Simulation summary

initially bare tetragonal SrTiO3(001), TiO2-ended, after adsorbing 5.0 HBr per nm², 1.21 nm² cell | r²SCAN+rVV10 (remark: a rebuilt layer, which a real surface needn't reach; from a provisional projection) | ICOHP(H-O), mean for added H bonded to 1 O -8.97 eV | mean ICOBI per H–O bond, added H with 1 O neighbors 0.73